DFT results

Q: What does DFT-PBEsol give for Y2SnMoO8 (I-4) (remark: doubtful)?
A: The direction-averaged hole mass m_h (harmonic mean) is 2.504 mₑ.

Task: estimate the vdW-DF3-opt1 result for CsMg4PAs2 (P4/mmm) (-1% biaxial strain in the (100) plane).
Answer: lowest optical phonon frequency at Γ (imaginary shown as negative) 50.85 cm-1

Task: estimate the MS2 result for monoclinic lithium oxide LiO8 (C2) (-1.6% (001) biaxial strain).
Answer: DOS within ~0.2 eV of E_F 0.262 states/eV per atom

Task: estimate the PET-MAD-S 1.6 (machine-learned potential) result for tetragonal Fr2KScBr2Cl4 (I4/mmm).
Answer: mean atomic volume 34.8 Å3/atom

Task: estimate the HSE06+D3(BJ) result for rhombohedral SrCdAsI (R-3m) (+2% biaxial strain in (0001), no Poisson relaxation) (remark: without LO-TO splitting).
Answer: ω_max(Γ) 185 cm-1

Q: What does GFN1-xTB (tight binding) give for rhombohedral Ga3AlBP5 (R3m)?
A: The lowest optical phonon frequency at Γ (imaginary shown as negative) is 55.70 cm-1.

Task: estimate the SevenNet-0 (machine-learned potential) result for ZrPtSn (P-62m) (remark: doubtful: it relaxed to a cell whose proportions differ from the given one's by over 8%).
Answer: ΔE_f -0.88 eV/atom

Task: estimate the GAM result for monoclinic barium yttrium zirconium oxide Ba2YZrO6 (C2/m) (+1.2% (001) biaxial strain).
Answer: mean atomic volume 16.7 Å3/atom